According to DFT (r2SCAN), Si2CGe (I-42d) (+1% biaxial strain in the (001) plane) has a relative change in the (001) interplanar spacing of -0.758 %. At the DFT (PBE) level, Ta2NbMo2C5 (I4/mmm) (-3% biaxial strain in the (001) plane) shows a relative change in the (001) interplanar spacing of 1.307 %. At the DFT (PBE) level, ordered GaP0.2As0.8 (No. 82) (under biaxial strain of -0.75% in the (001) plane) shows a relative change in the (001) interplanar spacing of 0.625 %. According to DFT (PBE), Al3InSc2N6 (No. 38) (under biaxial strain of +1% in the (001) plane) has a relative change in the (001) interplanar spacing of -0.821 %. At the DFT (r2SCAN) level, VMnNaF6 (No. 102) (under biaxial strain of +1% in the (001) plane) shows a relative change in the (001) interplanar spacing of -0.820 %. At the DFT (PBEsol) level, ordered Hf0.5Zr0.5N (No. 123) (under biaxial strain of +0.8% in the (001) plane) shows a relative change in the (001) interplanar spacing of -0.348 %. According to DFT (PBE), CdHgSe2 (P-4m2) (-1% biaxial strain in the (001) plane) has a relative change in the (001) interplanar spacing of 1.419 %. At the DFT (PBEsol) level, Ruddlesden-Popper SnSr2O4 (No. 139) (under biaxial strain of +0.5% in the (001) plane) shows a relative change in the (001) interplanar spacing of -0.315 %. According to DFT (PBE), ordered Ta0.5Nb0.5Ru (No. 123) (under biaxial strain of -1.2% in the (001) plane) has a relative change in the (001) interplanar spacing of 1.481 %. At the DFT (PBEsol) level, CoF2 (No. 136) (under biaxial strain of +1.6% in the (001) plane) shows a relative change in the (001) interplanar spacing of -1.481 %. At the DFT (PBE) level, CdZn4Se5 (I-4m2) (+1.2% biaxial strain in the (001) plane) shows a relative change in the (001) interplanar spacing of -1.422 %. At the DFT (PBE) level, CaMnPb2 (I-4m2) (+1% biaxial strain in the (001) plane) shows a relative change in the (001) interplanar spacing of -1.427 %. At the DFT (PBEsol) level, FeNi3 (No. 139) (under biaxial strain of +2.4% in the (001) plane) shows a relative change in the (001) interplanar spacing of -2.861 %. According to DFT (PBE), Co2Fe2N (No. 123) (under biaxial strain of +0.8% in the (001) plane) has a relative change in the (001) interplanar spacing of -0.499 %. At the DFT (PBEsol) level, Fe3Co2 (I4/mmm) (+0.75% biaxial strain in the (001) plane) shows a relative change in the (001) interplanar spacing of -0.820 %. At the DFT (PBEsol) level, Sn2In2Au (No. 41) (under biaxial strain of +1.5% in the (001) plane) shows a relative change in the (001) interplanar spacing of -1.988 %. According to DFT (r2SCAN), ThIr2Si2 (P4/nmm) (+3% biaxial strain in the (001) plane) has a relative change in the (001) interplanar spacing of -2.766 %. At the DFT (PBEsol) level, β-Mo2N (under biaxial strain of +1.2% in the (001) plane) shows a relative change in the (001) interplanar spacing of -1.255 %. According to DFT (PBEsol), Co2Ag (I4/mmm) (-3.6% biaxial strain in the (001) plane) has a relative change in the (001) interplanar spacing of 4.982 %. At the DFT (PBEsol) level, Al8Mn4La (No. 139) (under biaxial strain of -1.5% in the (001) plane) shows a relative change in the (001) interplanar spacing of 0.598 %. At the DFT (PBE) level, chalcopyrite GaCuSe2 (under biaxial strain of +1% in the (001) plane) shows a relative change in the (001) interplanar spacing of -1.155 %. According to DFT-LDA, NbZrN2 (No. 141) (under biaxial strain of +3% in the (001) plane) has a relative change in the (001) interplanar spacing of -1.077 %. According to DFT (PBE), Al2Co2Ti (No. 139) (under biaxial strain of +1% in the (001) plane) has a relative change in the (001) interplanar spacing of -1.532 %. According to DFT (r2SCAN), PdTi3Si4 (No. 6) (under biaxial strain of +2% in the (001) plane) has a relative change in the (001) interplanar spacing of -2.764 %.